Simulation summary

With DFT (r2SCAN), we obtain for Np3ZrP4 (Cmmm) an energy of formation of -1.55 eV/atom.